Simulation summary

Calculations on C16H11BrO (P21/c) with r2SCAN+rVV10 yield a hole effective mass (harmonic mean over directions) of 4.603 m₀.